Computed values

Formula  Symmetry  Case  Theory  Remark  Result  experimental value
Mg<sub>2</sub>ZnTe<sub>3</sub>(010) surface  #9  top layer MgZnTe<sub>2</sub>, then MgTe, from the bulk band edges  r2SCAN+rVV10  -  ionization energy 5.92 eV  -
Ti3GaC2  P63/mmc  -  r²SCAN  -  volume 12.5 Å³ per atom  -
zinc-blende gallium phosphide  -  Cd replacing Ga adjacent to a Ga vacancy  HSE06  Cd_Ga–v_Ga(0) can rearrange into a lower defect; the host may rearrange around Cd_Ga–v_Ga(0); Cd_Ga–v_Ga can rearrange into a lower defect; shallow levels aren't counted  highest stable charge 0 e  -
theta-alumina(100) surface  -  top layer O, then AlO, from the bulk band edges  r²SCAN  -  electron affinity 1.48 eV  Al2O3 (amorphous): electron affinity 3 eV